First-principles data

| formula | space group | system | functional | result |
|---|---|---|---|---|
| BaCu4O4 | P4/nbm | Rb substituting for Ba, 1 in 4 | HSEsol | net spin magnetization integrated over the cell 9 μ_B; maximum local spin moment 0.447 μ_B |
| CsRb2Ag3As2 | R-3m | neutral Rb vacancy, 32-atom cell | r²SCAN | mean outward relaxation of the nearest neighbours around the defect -0.075 Å; maximum host-atom displacement 0.437 Å |
| CaIrPtSi2 | P4/nmm | (100) surface, 8.2 Å film | HSE | work function 4.17 eV |
| monoclinic Br1 Fe1 O1 | P2/c, no. 13 | - | r2SCAN+rVV10 | maximum local spin moment 3.839 μ_B |